Task: estimate the r2SCAN+U shifted to the HSE06 gap result for KSrCeCl6 (P-31c).
Answer: direct optical absorption onset E_onset at 1 μm⁻¹ 6.35 eV, computed offset of the absorption onset above the band gap 1.48 eV, direct optical absorption onset E_onset at 10 μm⁻¹ 7.96 eV, coefficient of direct absorption for 589 nm light 0.00 per μm and ideal solar cell efficiency for a 0.5 μm thick absorber with direct absorption only 0.0 %

Task: estimate the r2SCAN+rVV10 shifted to the HSE06 gap result for Rb8Br5Cl3 (R-3m).
Answer: direct optical absorption onset E_onset at 1 μm⁻¹ 5.69 eV, computed offset of the absorption onset above the band gap 0.03 eV, direct optical absorption onset E_onset at 10 μm⁻¹ 6.58 eV, coefficient of direct absorption for 589 nm light 0.00 per μm and ideal solar cell efficiency for a 0.5 μm thick absorber with direct absorption only 0.0 %

Task: estimate the r2SCAN shifted to the HSE06 gap result for CsRbSbF5 (Cmcm).
Answer: direct optical absorption onset E_onset at 1 μm⁻¹ 6.24 eV, computed offset of the absorption onset above the band gap 0.11 eV, direct optical absorption onset E_onset at 10 μm⁻¹ 6.35 eV, coefficient of direct absorption for 589 nm light 0.00 per μm and ideal solar cell efficiency for a 0.5 μm thick absorber with direct absorption only 0.0 %

Task: estimate the r2SCAN+U shifted to the HSE06 gap result for KLiMn2F6 (R3).
Answer: direct optical absorption onset E_onset at 1 μm⁻¹ 6.19 eV, computed offset of the absorption onset above the band gap 0.95 eV, direct optical absorption onset E_onset at 10 μm⁻¹ 6.86 eV, coefficient of direct absorption for 589 nm light 0.00 per μm and ideal solar cell efficiency for a 0.5 μm thick absorber with direct absorption only 0.0 %

Q: What does r2SCAN+U+rVV10 shifted to the HSE06 gap give for Tl2NiCl2F2 (C2/m)?
A: The direct optical absorption onset E_onset at 1 μm⁻¹ is 4.29 eV, the computed offset of the absorption onset above the band gap is 0.24 eV, the direct optical absorption onset E_onset at 10 μm⁻¹ is 4.71 eV, the coefficient of direct absorption for 589 nm light is 0.00 per μm and the ideal solar cell efficiency for a 0.5 μm thick absorber with direct absorption only is 0.0 %.

Task: estimate the r2SCAN+U shifted to the HSE06 gap result for CeCd2MnO6 (P21/c).
Answer: direct optical absorption onset E_onset at 1 μm⁻¹ 3.55 eV, computed offset of the absorption onset above the band gap 0.22 eV, direct optical absorption onset E_onset at 10 μm⁻¹ 3.79 eV, coefficient of direct absorption for 589 nm light 0.00 per μm and ideal solar cell efficiency for a 0.5 μm thick absorber with direct absorption only 1.2 %

Task: estimate the r2SCAN+rVV10 shifted to the HSE06 gap result for C7H11MnN2O4P (P21).
Answer: direct optical absorption onset E_onset at 1 μm⁻¹ 3.29 eV, computed offset of the absorption onset above the band gap 0.04 eV, direct optical absorption onset E_onset at 10 μm⁻¹ 6.09 eV, coefficient of direct absorption for 589 nm light 0.00 per μm and ideal solar cell efficiency for a 0.5 μm thick absorber with direct absorption only 1.1 %

Task: estimate the r2SCAN shifted to the HSE06 gap + spin-orbit coupling result for Tl2CdI2Cl2 (I4/mmm).
Answer: direct optical absorption onset E_onset at 1 μm⁻¹ 3.23 eV, computed offset of the absorption onset above the band gap 0.49 eV, direct optical absorption onset E_onset at 10 μm⁻¹ 3.82 eV, coefficient of direct absorption for 589 nm light 0.00 per μm and ideal solar cell efficiency for a 0.5 μm thick absorber with direct absorption only 2.4 %

Q: What does r2SCAN+rVV10 shifted to the HSE06 gap give for LaCeH2Cl4 (P-6m2)?
A: The direct optical absorption onset E_onset at 1 μm⁻¹ is 4.34 eV, the computed offset of the absorption onset above the band gap is 0.00 eV, the direct optical absorption onset E_onset at 10 μm⁻¹ is 6.97 eV, the coefficient of direct absorption for 589 nm light is 0.00 per μm and the ideal solar cell efficiency for a 0.5 μm thick absorber with direct absorption only is 0.0 %.

Task: estimate the r2SCAN+rVV10 shifted to the HSE06 gap result for C19H38O7 (P1).
Answer: direct optical absorption onset E_onset at 1 μm⁻¹ 6.99 eV, computed offset of the absorption onset above the band gap 0.70 eV, direct optical absorption onset E_onset at 10 μm⁻¹ 8.46 eV, coefficient of direct absorption for 589 nm light 0.00 per μm and ideal solar cell efficiency for a 0.5 μm thick absorber with direct absorption only 0.0 %

Task: estimate the r2SCAN shifted to the HSE06 gap result for KLiZnS2 (I-4m2).
Answer: direct optical absorption onset E_onset at 1 μm⁻¹ 3.76 eV, computed offset of the absorption onset above the band gap 0.08 eV, direct optical absorption onset E_onset at 10 μm⁻¹ 4.45 eV, coefficient of direct absorption for 589 nm light 0.00 per μm and ideal solar cell efficiency for a 0.5 μm thick absorber with direct absorption only 0.4 %

Task: estimate the r2SCAN+rVV10 shifted to the HSE06 gap result for C12H10Cu2N4O8 (P21/c).
Answer: direct optical absorption onset E_onset at 1 μm⁻¹ 3.43 eV, computed offset of the absorption onset above the band gap 0.02 eV, direct optical absorption onset E_onset at 10 μm⁻¹ 3.50 eV, coefficient of direct absorption for 589 nm light 0.00 per μm and ideal solar cell efficiency for a 0.5 μm thick absorber with direct absorption only 1.5 %